When substitutional Mg on the Sc site complexed with substitutional N on the O site in cubic Sc2O3 [Ia-3] (in its lowest form at each charge) is calculated with DD-r2SCAN (remark: the supercell may bias an open shell's anisotropy; not checked against measurements), the minimum eigenvalue of the elastic dipole tensor P(q = +3), electron chemical potential at the VBM (positive for a defect that expands the host) is 5.4 eV, the intermediate principal component of the defect elastic dipole in charge state +3, Fermi energy at the valence-band maximum, positive for a defect that expands the host is 8.5 eV and the P_1 in the +3 charge state for E_F = E_v (elastic dipole principal values ordered P_1 ≥ P_2 ≥ P_3, positive for dilatation of the crystal) is 12.4 eV. We ran r2SCAN on substitutional C on the Si site complexed with substitutional N on the O site in low quartz (SiO2) (in its lowest form at each charge) (remark: the supercell may bias an open shell's anisotropy; not checked against measurements) and found that its lowest eigenvalue of the elastic dipole tensor in charge state 0 (positive for lattice expansion) is -8.2 eV, its median of the three elastic dipole tensor eigenvalues for the defect with charge 0 (positive when the crystal tends to expand) is -7.0 eV and its maximum eigenvalue of the elastic dipole tensor P_ij for q = 0 (positive = expansive) is -2.4 eV. We ran HSE06 on substitutional Be on the Si site complexed with substitutional vanadium on the Si site in 4H-SiC (in its lowest form at each charge) (remark: not checked against measurements) and found that its minimum eigenvalue of the elastic dipole tensor P(q = -2), electron chemical potential at the VBM (positive for a defect that expands the host) is 1.8 eV, its intermediate principal component of the defect elastic dipole in charge state -2, Fermi energy at the valence-band maximum, positive for a defect that expands the host is 4.5 eV and its P_1 in the -2 charge state for E_F = E_v (elastic dipole principal values ordered P_1 ≥ P_2 ≥ P_3, positive for dilatation of the crystal) is 6.3 eV. We ran r2SCAN on substitutional Si on the Hf site complexed with Li in an interstitial position in monoclinic HfO2 (in its lowest form at each charge) (remark: not checked against measurements) and found that its minimum eigenvalue of the elastic dipole tensor P(q = +1), electron chemical potential at the VBM (positive for a defect that expands the host) is -19.0 eV, its intermediate principal component of the defect elastic dipole in charge state +1, Fermi energy at the valence-band maximum, positive for a defect that expands the host is -4.2 eV and its P_1 in the +1 charge state for E_F = E_v (elastic dipole principal values ordered P_1 ≥ P_2 ≥ P_3, positive for dilatation of the crystal) is 4.6 eV.